Calculated properties

B-for-Si substitutional defect at the coincidence heterointerface between C54 TiSi2(001) and N-terminated wurtzite AlN(000-1), 1 solute per 0.79 nm², 4:9 surface-cell coincidence, twist 0.1°, AlN strain 2.5% and 1.9%, axes set so that a < b < c / r2SCAN meta-GGA (remark: not checked against measurements; an idealized interface, with no sites tried inside the AlN; a lower, rearranged form isn't counted; the solute relaxes over 1 Å off that site) / solute segregation energy to the energetically preferred site from a substitutional site in bulk TiSi2 (negative if bound): -1.33 eV
substitutional Ti on a Si site at the C54 TiSi2(001)/N-terminated TiN(111) coincidence interface, interfacial area of 1.38 nm² per antisite, 7:19 surface-cell matching, rotated 4.2°, strains of -3.1% and -3.6% applied to TiN, a the shortest and c the longest lattice axis / DFT (PBEsol) (remark: not checked against measurements; an idealized interface, with no sites tried inside the TiN) / solute segregation energy to the energetically preferred site from a substitutional site in bulk TiSi2 (negative if bound): -3.51 eV
Al_Si at the coherent C54-TiSi2(001)/O-terminated SiO2(0001) (α-quartz) interface, 1 solute per 0.59 nm², 1:1 surface-cell coincidence, twist 0.1°, SiO2 strain -2.9% and -3.4%, axes set so that a < b < c / DFT (PBEsol) (remark: not checked against measurements; an idealized interface, with no sites tried inside the SiO2; the solute relaxes over 1 Å off that site) / solute segregation energy to the energetically preferred site from a substitutional site in bulk TiSi2 (negative if bound): -1.70 eV
substitutional P_Ti at the coincidence-site interface of C54-structure TiSi2(001) with WC-structured TaN(0001) terminated by Ta, Ti-site substitution at 0.7 Å from the interface plane, 1.38 nm² of interface per solute atom, supercell of 7:19 surface unit cells, rotated 4.2°, strain on TaN -1.2% and -1.8%, cell setting with a shortest and c longest / r2SCAN meta-GGA (remark: not checked against measurements; an idealized interface, with no sites tried inside the TaN; the host has moments that may be an artifact; the solute relaxes over 1 Å off that site) / solute segregation energy, referenced to a substitutional site in bulk TiSi2 (negative values favour segregation): -1.81 eV
Mg substitution for Ti at the (131) TB of C54 TiSi2, Ti-site substitution at a distance of 2.6 Å from the boundary plane, 0.73 nm² per solute atom, lattice parameters ordered a < b < c / r2SCAN meta-GGA (remark: not checked against measurements) / solute segregation energy, referenced to a substitutional site in bulk TiSi2 (negative values favour segregation): -0.04 eV
Al replacing Ti at the bcc Ta(110)/C54 TiSi2(001) coincidence interface, 1.18 nm² of interface per impurity atom, 6:15 surface cell coincidence, in-plane misorientation 10.7°, Ta slab strained by 1.6% and 0.2%, a axis shortest and c axis longest / r2SCAN meta-GGA (remark: not checked against measurements; an idealized interface, with no sites tried inside the Ta) / solute segregation energy to the energetically preferred site from a substitutional site in bulk TiSi2 (negative if bound): -1.95 eV
substitutional Co_Si at the coincidence-site interface of C54-structure TiSi2(001) with a graphene bilayer, substituting for Si 3.7 Å from the interface plane, one solute atom per 0.59 nm², matched at 1:4 surface cells, rotated by 0.1°, graphene strained by -2.8% and -3.4%, with a the shortest axis and c the longest / r2SCAN+rVV10 (remark: not checked against measurements; an idealized interface, with no sites tried inside the graphene) / solute segregation energy, referenced to a substitutional site in bulk TiSi2 (negative values favour segregation): -0.75 eV